| compound | symmetry | system | functional | remark | result |
|---|---|---|---|---|---|
| Pd2Si (dipalladium silicide) | P-62m | Si-site Os, the lowest of the inequivalent sites | PBEsol on r²SCAN geometries | not checked against measurements | solution energy (against bulk Os and bulk Si) 4.77 eV |
| Ti5Si3 (pentatitanium trisilicide) | P63/mcm | Ti-site K, the lowest of the inequivalent sites, rich limits set by the pure elements or spontaneous vacancies, ignoring other compounds | RPBE on r²SCAN geometries | not checked against measurements | solution energy (Ti-rich, K from bulk K) 5.25 eV; solution energy (Si-rich, K from bulk K) 4.05 eV |
| TiTaN2 | I41/amd | Be on N's site, an ordered alloy | r²SCAN | not checked against measurements | solution energy (against bulk Be and N2) 3.71 eV |
| an extra Au atom in hydrogenated amorphous silicon nitride (SiN:H) with 20% H | - | charge +3, Fermi level at mid-gap, mean over cells' lowest sites | r²SCAN | not checked against measurements; the glass is a bond-switching model; the guest binds to a flaw of the glass in some cells | solution energy (against bulk Au) 6.05 eV; solution energy (against a free Au atom) 2.62 eV |
| Co atom inserted into amorphous ZrSiO4 | - | charge +3, Fermi level at mid-gap, mean over cells' lowest sites | PBEsol on r²SCAN geometries | not checked against measurements; a learned potential made the glass | solution energy (against bulk Co) 2.73 eV; solution energy (against a free Co atom) -3.09 eV |
| Au | Fm-3m | interstitial B, most stable site, B next to 6 Au, B taken from α-rhombohedral B | PBEsol on rescaled r²SCAN geometries | the same calculation in r2SCAN missed its lab check on heats of solution | solution energy (without zero-point energy) 1.59 eV |
| Ti2CN | I41/amd | Ti-site Zn, an ordered alloy | optB86b-vdW on r²SCAN geometries | not checked against measurements | solution energy (against bulk Zn and bulk Ti) 4.83 eV |
| Ti2AlC | P63/mmc | Pd in an interstitial position | r²SCAN | not checked against measurements | solution energy (against bulk Pd) -0.26 eV |
| NbN | P-6m2 | Ge on Nb's site | PBEsol on r²SCAN geometries | not checked against measurements | solution energy (against bulk Ge and bulk Nb) 4.37 eV |
| Pt | Fm-3m | He trapped at a vacancy, He next to 12 Pt, including the vacancy's formation, He taken from He gas | PBEsol on rescaled r²SCAN geometries | not checked against measurements; run without spin, though r2SCAN would give the crystal moments | solution energy (without zero-point energy) 2.05 eV; solution energy (with zero-point energy from r2SCAN) 2.14 eV |
| AuAl2 (gold dialuminide) | Fm-3m | Au-site Os, rich limits set by the pure elements or spontaneous vacancies, ignoring other compounds | r²SCAN | not checked against measurements | solution energy (Au-rich, Os from bulk Os) 0.62 eV; solution energy (Al-rich, Os from bulk Os) -0.84 eV |
| IrO2 (iridium(IV) oxide) | P42/mnm | O-site Os, rich limits set by the pure elements or spontaneous vacancies, ignoring other compounds | PBEsol on r²SCAN geometries | not checked against measurements | solution energy (Ir-rich, Os from bulk Os) 6.15 eV; solution energy (O-rich, Os from bulk Os) 7.48 eV |